Calculated properties

1. a free-standing (110) film of 6 cation layers cut from tetragonal (P42/nmc) Hf0.5Zr0.5O2, indexed on a 3.6 × 3.6 × 5.2 Å cell, Hf and Zr in alternate planes, with 2 H2O taken up on each face per 26 Å² cell: LDA on r2SCAN+rVV10 geometries (remark: the same calculation in r2SCAN+rVV10 missed its lab check; it may have no barrier to the lower form; only metastable) surface energy per unit area (mean of both faces, relative to the crystal and free H2O at 0 K) -0.66 J m⁻², adsorption energy per H2O relative to the bare film (negative if favorable) -2.327 eV
2. a-InGaZnO (In:Ga:Zn = 1:4:1), H atom (nearest O at 0.995 and 2.49 Å; its O has Zn at 1.89 Å (which has 4 O), Ga at 2.03 Å (5 O), Ga at 2.29 Å (5 O)) at interstitial H (charge 0; as a hydroxyl; nearest metals Ga at 2.1 Å, Ga at 2.4 Å, Zn at 2.4 Å, Ga at 2.6 Å and Ga at 3.3 Å): DFT-r2SCAN (remark: not checked against measurements; a learned potential made the glass; it may ionize in a larger cell; this form is never the stable one in HSE06) ¹H a_iso -8.3 MHz, A_min(¹H) (hyperfine principal value of smallest magnitude) -33.1 MHz, ¹H HFCC (intermediate-magnitude principal component) -33.3 MHz, largest-magnitude principal value of the ¹H hyperfine tensor 41.4 MHz
3. W_4 on clean ZrN(100), minimum-energy configuration found, non-reacted with the surface: r2SCAN+rVV10 (remark: this method missed its lab check) E_b/n relative to isolated adatoms (positive = attractive) 1.83 eV, detachment energy of one atom to an isolated adatom 3.46 eV, formation energy per atom relative to the bulk metal 2.44 eV, per-atom atomization energy of the supported cluster, to free atoms and the bare surface 5.91 eV, fragmentation energy into adsorbed clusters of 2 and 2 atoms 3.39 eV
4. amorphous InGaZnO4 of low density (4.75 g/cm³), Ga atom (neighbours O at 1.80, 1.85 and 1.90 Å; nearest metal Zn at 2.87 Å; 3.84 Å from the defect) with the most spin in its sphere at an O vacancy holding one H (charge 0; as H on metal; the missing O was bonded to 1 Ga and 3 Zn; nearest metals Ga at 1.6 Å, Zn at 1.8 Å, Zn at 2.2 Å, Zn at 3.7 Å and Zn at 3.8 Å): LAK on r2SCAN geometries (remark: a learned potential made the glass; this form is never the stable one in HSE06) site-projected s spin magnetisation (PAW sphere) 0.088 electrons, p component of the local spin magnetization in the PAW sphere 0.091 electrons, d spin density integrated over the atom's PAW sphere 0.013 electrons
5. clean Mo(110) surface, reaction MoOF4 → MoOF3* + F* at a full inhibitor layer of aniline (bound by aniline → C6H6N* + ½ H2; 2.6 per nm²), less one molecule per cell,, cell footprint 1.54 nm²: rev-vdW-DF2//r2SCAN+rVV10 (remark: not checked against measurements; its electronic state is in doubt) reaction energy before product desorption, relative to the separated reactants -4.38 eV
6. Ba-substituted perovskite SrTiO3 (1 Ba on Sr sites per 4 formula units), (001) film clamped to the lattice of SrRuO3, space group Pm, pseudocubic axes a ≤ b, single domain at 0 K and fixed strain: r2SCAN+rVV10 with PBEsol's Born charges and ε∞ (remark: this method missed its lab check; for one orientation of the dopants; seems to include a switch that may be irreversible; the cell is polar, so this may be a frozen ferroelectric's response; omits the quantum motion that keeps real SrTiO3 non-polar) large-signal ε_r (E ⊥ film plane, ±1 MV/cm) 295, induced polarization along the film normal at E = 1 MV/cm (stiffer bias polarity) 6.12 μC/cm2, out-of-plane energy storage density at 1 MV/cm (stiffer polarity) 2.71 J/cm³
7. butanal adsorbed on dried amorphous SiO2, with strained, exposed Si and 1.4 free OH per nm², adsorbed as the whole molecule, 0.69 per square nanometre: r2SCAN+rVV10 (remark: one small patch, and a learned potential made the glass; the surface is metastable, as it has a lower form; at best metastable, as a reacted form is lower in r2SCAN+rVV10) length of the shortest adsorbate-to-surface O-Si bond 1.84 Å, largest change in d(C–C) from the free to the adsorbed molecule 0.041 Å, largest C-O bond length change upon adsorption 0.034 Å, largest C-H bond length change upon adsorption -0.017 Å
8. Ir in Fm-3m, (301) surface, unreconstructed, vicinal to (100): LDA on rescaled PBEsol geometries (remark: not checked against measurements) surface energy per unit area 3.68 J m⁻²